Calculated properties

We ran HSE06 on r2SCAN+rVV10 geometries on an isolated slab with 8 metal-atom layers built from bulk ferroelectric Pca21 Hf0.5Zr0.5O2 in the (101) orientation (polar axis c, Hf and Zr in alternate planes, with 3 × (O replaced by NH) on each face per 37 Å² cell) (remark: not checked against measurements; includes the effect of the field from its faces' net charge; it may have no barrier to the lower form; only metastable) and found that its excess energy per surface area (mean of both faces, relative to the crystal and free NH3 and H2O at 0 K) is 3.221 J/m², its energy relative to the bulk monoclinic (P21/c) phase and free NH3 and H2O at 0 K is 991.3 meV per cation and its energy change from the bare film (per O replaced by NH, taking up NH3 and giving off H2O, negative if favorable) is 1.091 eV.

When a free-standing (001) film of 2 cation layers cut from polar orthorhombic (Pca21) HfO2 (polar axis c, 1×2 cell, with 1 × (O²⁻ added on the positive face and O²⁻ taken off on the negative face) per 52 Å² cell, faces named by its polarization as cut) is calculated with LDA on r2SCAN+rVV10 geometries (remark: not checked against measurements; the film left that phase as it relaxed, and what it became depends on the search), the excess energy per surface area (mean of both faces, relative to the crystal) is 1.581 J/m², the energy relative to the bulk monoclinic (P21/c) phase is 1341.2 meV per cation and the vacuum level at the polarization's positive face minus that at its negative face is 0.00 eV.

We ran one-shot HSE06 on r2SCAN+rVV10 orbitals and geometries on a free-standing (101) film of 8 cation layers cut from polar orthorhombic (Pca21) ZrO2 (polar axis c, with 1 × (O replaced by NH) on each face per 37 Å² cell) (remark: not checked against measurements; includes the effect of the field from its faces' net charge; it may have no barrier to the lower form; only metastable) and found that its excess energy per surface area (mean of both faces, relative to the crystal and free NH3 and H2O at 0 K) is 2.195 J/m², its energy relative to the bulk monoclinic (P21/c) phase and free NH3 and H2O at 0 K is 697.3 meV per cation and its energy change from the bare film (per O replaced by NH, taking up NH3 and giving off H2O, negative if favorable) is 0.959 eV.